DFT results

Crystal	Space group	Theory	Result
LiSn₂BrCl₄	No. 12	r2SCAN+rVV10 shifted to the HSE06 gap	refractive index at long wavelengths 2.27; electronic permittivity 5.16; refractive index at 589 nm 2.40; birefringence at long wavelengths 0.229; birefringence at 589 nm 0.292; Abbe number 13
Ba₂LaZn₂TaO₈	No. 123	r²SCAN	mean electron effective mass 0.47 m_e
Ag₃IrF₆	No. 14	r2SCAN shifted to the HSE06 gap with spin–orbit coupling	refractive index at 589 nm (nearly perpendicular to the ab plane) 1.83; refractive index at 589 nm (along b) 1.83; refractive index at 589 nm (at 9° from a) 1.84
Ca₂LaTaN₄	No. 31	r2SCAN shifted to the HSE06 gap	onset of direct absorption at 1 per μm 3.52 eV; theoretical onset above band gap 0.32 eV; onset of direct absorption at 10 per μm 3.87 eV; direct absorption at 589 nm 0.00 per μm; efficiency of an ideal solar cell 0.5 μm thick by direct absorption 1.2 %
InCrVF₆	No. 149	r2SCAN+U shifted to the HSE06 gap	refractive index at 589 nm (across c) 1.77; refractive index at 589 nm (along c) 1.68
CeSeSI₂	No. 12	r2SCAN+rVV10	volume 35.5 Å³/atom
RhAuGe₂	No. 166	r²SCAN	mean Bader basin volume (Rh) 16.3 Å³; mean Bader basin volume (Au) 21.4 Å³; mean Bader basin volume (Ge) 15.7 Å³
Ca₂Rh₃IrP₄	No. 115	r²SCAN	volume 16.0 Å³/atom
ZnO	No. 156	r2SCAN with spin–orbit coupling	valence spin splitting 0.00 meV; conduction spin splitting 0.00 meV
CsRbCo₂Cl₈	No. 2	r2SCAN+U+rVV10	energy above hull 82 meV/atom; density 2.81 g/cm³
Ni₁₂Zn₃Al	No. 123	r²SCAN	field gradient Vzz (Al) -0.17 ×10²¹ V/m²; field gradient's asymmetry (Al) 0.00; quadrupole coupling size (Al) 0.590 MHz; highest NQR line (Al) 0.177 MHz
Y5Ag4Ga	P4/mmm	r²SCAN	bulk modulus 72 GPa
Y₆Te₅Se	No. 12	HSE	theoretical band gap with spin-orbit coupling 0.00 eV
Sr₃P₂S₈	No. 164	r²SCAN	mean Bader basin volume (Sr) 19.8 Å³; mean Bader basin volume (P) 9.1 Å³; mean Bader basin volume (S) 29.2 Å³
MoRuGe	No. 187	r²SCAN	nearest neighbours (Ru–Ge) 2.44 Å; nearest neighbours (Mo–Mo) 2.81 Å
Ba2Pd4AuSn3	P-4m2	r²SCAN	interband ε2 (3 eV) 7.3; interband ε2 (5 eV) 5.7
Fe3Ru	P4/mmm	r²SCAN	mean interband ε2 from 800 to 2500 nm 46
C₃H₁₀Cl₂N₂	No. 14	HSE	theoretical least direct gap 6.46 eV; theoretical band gap with spin-orbit coupling 6.43 eV
TiTaSi	No. 70	r²SCAN	mean Bader basin volume (Ti) 11.3 Å³; mean Bader basin volume (Ta) 18.2 Å³; mean Bader basin volume (Si) 17.8 Å³
La₂AuZn₁₆	No. 160	r²SCAN	width of hyperbolic range 0.00 eV; mean interband ε2 from 800 to 2500 nm 53
BaMgSb₂	No. 129	r2SCAN+rVV10	colour CIELAB (L*) 56; colour CIELAB (a*) -1; colour CIELAB (b*) -14; colour CIELAB (C*) 14
K₂SBr₆	No. 225	r²SCAN	r2SCAN gap without the coupling 1.40 eV
CoAuSe₂	No. 194	r²SCAN	interband ε2 (0.5 eV) 0.00; interband ε2 (0.75 eV) 0.00; interband ε2 (1 eV) 0.95; interband ε2 (1.25 eV) 6.1; interband ε2 (1.5 eV) 10; interband ε2 (2 eV) 16
Cs₂UIBr₅	No. 107	r2SCAN+U	formation energy -1.84 eV/atom